DFT results

We ran r2SCAN on trigonal CoRu2 [P-3m1] and found that its DOS near EF (about ±0.2 eV) is 1.190 states/eV per atom, its mean Fermi speed is 4.395 10⁵ m/s, its spin polarization near the Fermi level is -21.42 % and its maximum atom-resolved spin moment is 1.847 Bohr magnetons.
We ran PBEsol on tetragonal HfPdRuSi2 [I-4m2] and found that its DOS near EF (about ±0.2 eV) is 0.395 states/eV per atom, its direction-averaged ωp is 4.923 eV, its intraband plasma frequency ωp (E ∥ ab) is 4.219 eV, its intraband plasma energy for polarisation parallel to the c axis is 6.091 eV, its orientationally averaged ρλ figure of merit is 12.68 10⁻¹⁶ Ω m² and its ρλ perpendicular to the c-axis is 16.22 10⁻¹⁶ Ω m².
When tetragonal Co5NiTi4 [P4/mmm] is calculated with PBEsol (remark: doubtful), the DOS near EF (about ±0.2 eV) is 1.145 states/eV per atom and the maximum atom-resolved spin moment is 0.954 Bohr magnetons.
We ran LDA on L12 Ni3Pd [Pm-3m] and found that its DOS near EF (about ±0.2 eV) is 1.625 states/eV per atom, its spin polarization near the Fermi level is -75.75 % and its maximum atom-resolved spin moment is 0.647 Bohr magnetons.
When orthorhombic CaS3 [Pmm2] is calculated with r2SCAN (remark: doubtful), the DOS near EF (about ±0.2 eV) is 0.147 states/eV per atom.
We ran LDA on tetragonal Au2Mn [I4/mmm] (at 15 GPa) and found that its DOS near EF (about ±0.2 eV) is 0.319 states/eV per atom, its mean Fermi speed is 7.619 10⁵ m/s, its spin polarization near the Fermi level is -2.96 % and its maximum atom-resolved spin moment is 3.641 Bohr magnetons. Experiment gives Au2Mn (CaC2 type, I4/mmm) at ambient pressure an ordered moment of 3 μB (for Mn).
We ran rev-vdW-DF2 on hexagonal ReS4W [P-6m2] (on the lattice of WReSe4) and found that its DOS near EF (about ±0.2 eV) is 0.462 states/eV per atom.
When tetragonal LaSb2Y [P4/mmm] is calculated with vdW-DF-cx, the DOS near EF (about ±0.2 eV) is 0.124 states/eV per atom.
When Sr3Zr3Sn2C2 [P-4m2] is calculated with TPSS, the DOS near EF (about ±0.2 eV) is 0.554 states/eV per atom.
We ran PBE on tetragonal CdPbSTe [P4/mmm] and found that its DOS near EF (about ±0.2 eV) is 0.148 states/eV per atom.
When rhombohedral InO3V [R3c] (-2.4% uniaxial strain along [0001]) is calculated with LAK, the DOS near EF (about ±0.2 eV) is 0.111 states/eV per atom, the spin polarization near the Fermi level is 99.52 % and the maximum atom-resolved spin moment is 1.831 Bohr magnetons.
When 1T-PtTe2 is calculated with r2SCAN+rVV10, the DOS near EF (about ±0.2 eV) is 0.383 states/eV per atom and the mean Fermi speed is 5.450 10⁵ m/s.
We ran PBE on hexagonal BiSe [P63/mmc] (remark: doubtful) and found that its DOS near EF (about ±0.2 eV) is 0.527 states/eV per atom and its mean Fermi speed is 6.927 10⁵ m/s.
When tetragonal AlMnO6Sr2 [P4/mmm] (on the lattice of Sr2MnFeO6) is calculated with revPBE, the DOS near EF (about ±0.2 eV) is 0.560 states/eV per atom, the spin polarization near the Fermi level is 61.64 % and the maximum atom-resolved spin moment is 1.970 Bohr magnetons.
When HfC [P63/mmc] is calculated with revTPSS, the DOS near EF (about ±0.2 eV) is 0.084 states/eV per atom.
We ran AM05 on rocksalt LaTe [Fm-3m] and found that its DOS near EF (about ±0.2 eV) is 0.700 states/eV per atom and its mean Fermi speed is 6.278 10⁵ m/s.
We ran optB86b-vdW on monoclinic Co4Si4VZr [C2/m] (on the lattice of Co4HfZrSi4) and found that its DOS near EF (about ±0.2 eV) is 0.654 states/eV per atom, its spin polarization near the Fermi level is 12.86 % and its maximum atom-resolved spin moment is 0.906 Bohr magnetons.
We ran PW91 on bcc Nb and found that its DOS near EF (about ±0.2 eV) is 1.544 states/eV per atom and its mean Fermi speed is 5.505 10⁵ m/s.
We ran LDA on GaSbP2 [P3m1] (on the lattice of GaAlP2) and found that its DOS near EF (about ±0.2 eV) is 0.431 states/eV per atom.
We ran PBEsol on orthorhombic ordered RuZr0.5Ti0.5N2 [Cmmm] (at 2 GPa) and found that its DOS near EF (about ±0.2 eV) is 0.705 states/eV per atom, its spin polarization near the Fermi level is -18.30 % and its maximum atom-resolved spin moment is 0.340 Bohr magnetons.
We ran PBEsol on tetragonal C2La [I4/mmm] (on the lattice of YC2) and found that its DOS near EF (about ±0.2 eV) is 0.260 states/eV per atom and its mean Fermi speed is 8.718 10⁵ m/s.
We ran vdW-DF-C09 on alpha-AuF6O2 (remark: doubtful: the average over energy may be far from the value at the Fermi level itself, and can even change the other way) and found that its DOS near EF (about ±0.2 eV) is 0.940 states/eV per atom.
When rhombohedral C3Hf4N [R-3m] (+1% biaxial strain in the (0001) plane) is calculated with r2SCAN, the DOS near EF (about ±0.2 eV) is 0.137 states/eV per atom.
We ran PBE on CrZrCN [R3m] (-1.5% biaxial strain in the (0001) plane, other dimensions held) (remark: not the ground state) and found that its DOS near EF (about ±0.2 eV) is 0.580 states/eV per atom, its mean Fermi speed is 3.005 10⁵ m/s, its spin polarization near the Fermi level is 51.84 % and its maximum atom-resolved spin moment is 2.013 Bohr magnetons.